Crystal	Functional	Remark	Result
a-MgO₀.₆₁N₀.₂₆ on Si₃Ge	r2SCAN with hybrid band edges	a learned potential made the glass; this method failed its lab check	electron barrier height 0.567 eV; hole barrier height 1.772 eV
Be deposited on InAlAs₂(001)	r2SCAN with HSE06 band edges	this method failed a lab check: a barrier's change between two contacts on one III–V crystal; this method failed a lab check: a barrier's change between two nitrides or other such compounds on Si or Ge	φBn 0.38 eV; φBp 0.98 eV